Computed values

polar orthorhombic (Pca21) HfO2 with Bi on 12.5% of the cation sites and compensating vacancies on 3.12% of the O sites (stress-free, one quasi-random Hf28Bi4O62 cell, lowest unconstrained path found for polarization reversal in 32 formula units) was studied in HSE06 on r2SCAN+rVV10 geometries, where its theoretical band gap (at the transition state) equals 3.80 eV.
Within HSE06 on r2SCAN+rVV10 geometries, Pca2₁ Hf0.5Zr0.5O2 with 12.5% Sc on cation sites, compensated by vacancies on 3.12% of O sites (stress-free, single Hf14Zr14Sc4O62 special quasirandom structure, collective polarization reversal through the Pbcm intermediate with oxygen crossing the cation planes) is found to have a theoretical band gap (at the transition state) of 4.57 eV.
wurtzite Al0.75Sc0.25N carrying Zn on the cation sublattice at 4.17% site occupancy and O on the anion sublattice at 4.17% site occupancy (cell and ions relaxed to zero stress, single Al34Sc12Zn2N46O2 SQS cell) was studied in PBEsol (remark: the same calculation in HSE06 missed its lab check), where its theoretical band gap (counting any defect levels) equals 3.12 eV.
t-ZrO2 (P42/nmc) (-1% biaxial strain relative to the polar phase's (111) plane, lowest-energy orientation for this phase) was studied in HSE06 on r2SCAN+rVV10 geometries (remark: not checked against measurements), where its theoretical band gap equals 5.69 eV.